When Au7 Pt1 (space group Fm-3m) is calculated with HSE06, the average DOS within approximately ±0.2 eV of the Fermi level is 0.214 states/eV per atom. When CdHgSeTe (space group Pm) is calculated with MACE-MPA-0 (machine-learned potential) (remark: without LO-TO splitting), the maximum zone-center phonon frequency (no LO-TO splitting) is 160 1/cm. When Ag3 P1 S4 (space group Pmn2$_1$) (+0.5% biaxial strain in the (100) plane) is calculated with PBEsol, the lowest Γ-point phonon frequency excluding acoustic modes (imaginary reported as negative) is 31.20 1/cm. We ran PBEsol on TaV2C2 (space group R-3m) and found that its lowest Γ-point phonon frequency excluding acoustic modes (imaginary reported as negative) is 170.4 1/cm, its phonon resistivity ρ$_{ph}$ perpendicular to c at room temperature is 17.33 μΩ cm, its c-axis ρ$_e$-ph at room temperature is 15.84 μΩ cm, its EPC constant λ is 0.350 and its conduction-electron mean free path at room temperature is 6.628 nm. When Be1 S1 (space group P4$_2$/mnm) (+3% biaxial strain in the (001) plane) is calculated with B3PW91, the calculated minimum direct band gap is 5.552 eV. We ran r2SCAN on Rb2AuCuTe2 (space group C2/m) and found that its conduction-band effective mass is 0.34 m_e. When Nb1 Os3 Rh6 Ta2 (space group C2/m) is calculated with PET-OMAD-S (machine-learned potential), the formation energy from the elements is -0.40 eV/atom. We ran HSE06 on Ti2ZnGa (space group P4/mmm) and found that its average DOS within approximately ±0.2 eV of the Fermi level is 0.613 states/eV per atom, its Fermi-surface average of v$_F$ is 3.475 10⁵ m/s, its modulus of rigidity (Hill average) is 52.21 GPa, its VRH-averaged elastic modulus E is 137.1 GPa, its elastic stiffness constant C$_{11}$ is 193.7 GPa and its elastic stiffness constant C$_{12}$ is 69.90 GPa. We ran HSE06 on Ca4TeSI2 (space group P2/m) and found that its average DOS within approximately ±0.2 eV of the Fermi level is 0.393 states/eV per atom. When Cu4 Ga2 Ti3 (space group P-62m) is calculated with optB88-vdW, the formation energy from the elements is -0.23 eV/atom. When Y2Pt6B (space group Fm-3m) is calculated with SevenNet-l3i5 (machine-learned potential) (remark: doubtful: the cell is unstable against strain in DFT), the modulus of rigidity (Hill average) is 31.11 GPa, the VRH-averaged elastic modulus E is 88.25 GPa, the elastic stiffness constant C$_{11}$ is 237.9 GPa, the elastic stiffness constant C$_{12}$ is 150.9 GPa, the elastic stiffness constant C$_{44}$ is 24.80 GPa and the ν$_H$ is 0.418. When Sc2Pd2Zn (space group Immm) is calculated with optB88-vdW (remark: doubtful: it includes the strain energy of another functional's geometry), the formation energy from the elements is -0.76 eV/atom. We ran PET-OMAD-S (machine-learned potential) on In2 Pd2 Sc1 (space group P-3m1) and found that its lowest Γ-point phonon frequency excluding acoustic modes (imaginary reported as negative) is 97.53 1/cm. When Mg1 O3 Zn2 (space group P3m1) (at 20 GPa) is calculated with PBEsol, the lowest Γ-point phonon frequency excluding acoustic modes (imaginary reported as negative) is 48.12 1/cm, the average lattice thermal conductivity at room temperature is 18.22 W/(m K), the 300 K lattice thermal conductivity (LTC) transverse to the c axis is 20.17 W/(m K), the κ$_{ph}$ ∥ c at room temperature is 14.31 W/(m K) and the orientation-averaged phonon thermal conductivity at room temperature for isotopically pure material is 18.93 W/(m K). We ran HISS on NaAgF2 (space group P21/m) (remark: doubtful) and found that its conduction-band effective mass is 0.61 m_e. When Ir3 Rh3 Ta2 V1 Zn3 (space group Imm2) is calculated with AM05 (remark: doubtful: it includes the strain energy of another functional's geometry), the formation energy from the elements is -0.51 eV/atom.